First-principles data

Crystal  Symmetry  Functional  Volume [A^3/atom]
Ge2SiC  P-6m2  LDA  19